Calculations on near-interface oxygen vacancy in a-Al2O3/a-SiO2 (z = 5.9 Å into a-SiO2 (z = 0 at interface 1), bonding neighbors: 2 Si) with DFT (r2SCAN) (remark: one site in one model; one charge is only metastable; not converged with the cell's size; the same calculation in HSE06 missed its lab check) yield a 0/-1 CTL referenced to the VBM of amorphous Al2O3 of 4.59 eV and a -1/-2 CTL referenced to the VBM of amorphous Al2O3 of 5.11 eV.